Calculated properties

Within r²SCAN, Mg3In (space group P6_3/mmc) is found to have a computed band gap of 0.0 eV. As measured, Mg3In (AuCu3 type, Pm-3m) has a band gap of 0 eV (a metal, no gap).
PrRuSi (space group Pnma) was studied in r²SCAN, with independent particles, where its film's extinction coefficient k at 365 nm equals 2.49 and its film's refractive index n at 365 nm equals 2.92.
KTlGeSe3 (space group C2/m) was studied in r²SCAN+rVV10, without spin-orbit coupling, over all directions, where its electron effective mass equals 1.00 m_e.
Within r²SCAN, the (100) facet of MnFe14Al (space group Cmmm) is found to have a surface energy of 2.2 J/m2.
Within r²SCAN, the (0001) facet of Sb3Te2 (space group R-3m) is found to have a surface energy of 0.1 J/m2.
Mg2CdTe3 (space group Cc) was studied in HSEsol (remark: without LO-TO splitting), where its highest zone-center phonon equals 268 cm-1.
Within r²SCAN, CaGd2Te4 (space group I-42d) is found to have a largest atomic moment of 7.04 μB, a magnetisation of 0.00 T and a lead of parallel spins over the best other order of -4 meV per magnetic atom.
Zr3GaN (space group Cmcm) was studied in r²SCAN, where its bulk modulus equals 153 GPa.
Rb2Sb4S7 (space group P-1) was studied in r²SCAN with independent particles and HSE06's gap, where its spread of the onset of absorption between polarisations equals 0.11 eV, its electronic permittivity by independent particles equals 6.72, its limiting solar efficiency of a film 500 nm thick equals 7.5 % and its absorption coefficient at 589 nm equals 0.00 per μm.
K2MgTe2 (space group Ibam) was studied in r²SCAN+rVV10, where its volume equals 37 Å³/atom.
franklinite (ZnFe2O4) was studied in r²SCAN+U, where its computed band gap equals 1.9 eV. As measured, ZnFe2O4 (Fd-3m) has an optical gap of 1.92 eV.
Within r²SCAN, the (110) facet of antiperovskite Er3TlC (space group Pm-3m) is found to have a surface energy of 1.5 J/m2.